perovskite BaZrO3 with 1 Ga for Zr and 1 interstitial H in 8 formula units, lowest arrangement found, stress-free, space group P1, pseudocubic axes a ≤ b ≤ c, single domain at 0 K and fixed strain by DFT (LDA) (remark: not checked against measurements) => permittivity between fields of ±1 MV/cm (along c) 48.6, polarization induced by 1 MV/cm (along c, in the stiffer sense) 4.05 μC/cm², energy density stored at 1 MV/cm (along c, in the stiffer sense) 2.01 J/cm³, polarization induced by 1 MV/cm (along c, in the softer sense) 4.38 μC/cm², energy density stored at 1 MV/cm (along c, in the softer sense) 2.23 J/cm³
RP-phase Sr₅Ti₄O₁₃ co-doped with 2 La at the Sr site and 2 Al at the Ti site per 2 f.u., most stable configuration found, fully relaxed (zero stress), space group P1̄, RP cell axes ordered a ≤ b, single domain, clamped, 0 K by DFT (PBEsol) (remark: the same calculation in r2SCAN+rVV10 missed its lab check; its symmetry isn't settled) => permittivity between fields of ±1 MV/cm (along a) 70.2, polarization induced by 1 MV/cm (along a) 6.13 μC/cm², energy density stored at 1 MV/cm (along a) 2.99 J/cm³
Ba-alloyed rock-salt CaO containing 8 Ba in place of Ca per 16 formula units, monodomain at 0 K and constant strain, one unstressed quasi-random configuration, SG P1, pseudocubic lattice parameters a ≤ b ≤ c by r2SCAN+rVV10 with PBEsol's Born charges and ε∞ (remark: not checked against measurements; the field probably drives it into or near another form) => permittivity between fields of ±1 MV/cm (along b) 46.2, polarization induced by 1 MV/cm (along b, in the stiffer sense) 2.47 μC/cm², energy density stored at 1 MV/cm (along b, in the stiffer sense) 1.20 J/cm³, polarization induced by 1 MV/cm (along b, in the softer sense) 5.54 μC/cm², energy density stored at 1 MV/cm (along b, in the softer sense) 3.61 J/cm³
perovskite BaZrO₃ supercell of 8 formula units with 1 Ba replaced by La and another 1 by Na, lowest-energy configuration found, zero stress, SG P4̄m2, pseudocubic a ≤ b ≤ c, single-domain, 0 K, strain held fixed by DFT (PBEsol) (remark: not checked against measurements) => permittivity between fields of ±1 MV/cm (along c) 69.8, polarization induced by 1 MV/cm (along c) 6.09 μC/cm², energy density stored at 1 MV/cm (along c) 3.15 J/cm³